First-principles data

At the r²SCAN level, Ba3Hf2O9Y in P-3m1 shows a worst-axis ρ_0λ of 58.6 ×10⁻¹⁶ Ω m² and a spin polarization of the current of -100 %. According to r²SCAN, Co5Fe3 in I4mm has a net spin moment of 2.2 μ_B/atom.